With r²SCAN, we obtain for KTlH2I4 (space group I422) (remark: doubtful) a hole effective mass mh* harmonically averaged over directions of 0.977 m_e.
Calculations on Cs2AgSb (space group Cmcm) with GGA-PBEsol yield a hole effective mass mh* harmonically averaged over directions of 1.208 m_e, a GH of 5.83 GPa, a Hill-averaged Young's modulus of 15.51 GPa, a highest zone-center phonon frequency of the computed cell of 191.9 1/cm, a polycrystalline Poisson's ratio ν (Hill average) of 0.330 and a longitudinal sound velocity vl (polycrystalline) of 2.118 km s⁻¹.
Calculations on Ba3Sc4O9 (space group R-3) with GGA-PBEsol (remark: doubtful) yield a hole effective mass mh* harmonically averaged over directions of 1.425 m_e.
Calculations on Fr3TeS (space group P-6) with rMGGAC yield a hole effective mass mh* harmonically averaged over directions of 1.526 m_e.
With GGA-PBEsol, we obtain for CsAsTe2 (space group R3m) (remark: doubtful: two programs disagree under PBEsol) a hole effective mass mh* harmonically averaged over directions of 0.891 m_e.
Calculations on Li2LaAlO4 (space group I-42m) with optB88-vdW yield a hole effective mass mh* harmonically averaged over directions of 2.563 m_e, a GH of 53.49 GPa, a Hill-averaged Young's modulus of 139.0 GPa, an elastic tensor component C11 of 234.7 GPa and an elastic tensor component C12 of 72.27 GPa.
With GGA-PBEsol, we obtain for KNaLiSb (space group R3m) (remark: doubtful: the gap is so narrow that the bands may be inverted) a hole effective mass mh* harmonically averaged over directions of 0.491 m_e.
With r²SCAN, we obtain for In7AlP8 (space group R3m) a hole effective mass mh* harmonically averaged over directions of 0.215 m_e.